Computed values

## CuGaSiO₄ (No. 24), at 3 GPa
r²SCAN results
average electron effective mass: 0.50 mₑ

## SnSi₄ (No. 160), using the GeSi₄ cell parameters
GGA-PBEsol results
mean distance to the closest neighbouring atom: 2.320 Å
average Sn-site bond length (4 nearest neighbors): 2.462 Å